r2SCAN+rVV10 gives a neutral Mg-on-Zn antisite defect in ZnCdMg2S4 in R3m, rhombohedral (pure-element reservoirs, 32-atom supercell) (remark: doubtful: it includes the strain energy of another functional's geometry) a formation energy of -1.47 eV.
PW91 predicts that a neutral S-on-Te antisite defect (9-fold site) in PdPtTe2S2 in Pm, monoclinic (pure-element reservoirs, 24-atom supercell) (remark: doubtful: it includes the strain energy of another functional's geometry) has a formation energy of -0.33 eV.
PET-OMat-S (machine-learned potential) gives a neutral Ir-on-Sc antisite in C15 ScIr2 in Fd-3m (24-atom cell, Ir-rich) a formation energy of 1.30 eV.
DFT-LDA predicts that a neutral O vacancy in rutile SnO2 in P42/mnm (24-atom cell, Sn-rich) (remark: doubtful: it includes the strain energy of another functional's geometry) has a formation energy of 1.49 eV.